formula	symmetry	system	theory	remark	result
Cs₄CdIn₂Cl₁₂	R-3m	-	rSCAN	doubtful	orientationally averaged effective hole mass (harmonic average) 1.819 m₀
Mo₅Co₃Ni₂	Cm	at 10 GPa	hybrid DFT (HSE06)	-	calculated band gap 0.00 eV